First-principles data

Measurements on LaBr3 (P63/m) find a density of 5.1 g/cm³ (hexagonal, 298 K) and a = 7.97, c = 4.51 Å (Y(OH)3 type). With DFT-PBE, we obtain for hexagonal LaBr3 a ρ_calc of 4.858 g/cc, an average nearest-neighbor distance of 3.106 Å, a unit-cell edge length a of 8.148 Å, a lattice constant c of 4.502 Å and an average of the 11 shortest interatomic distances from the Br site of 3.516 Å. With DFT-PBEsol, we obtain for WMo5 in P2/m a density of states within about 0.2 eV of the Fermi energy of 0.549 states/eV per atom.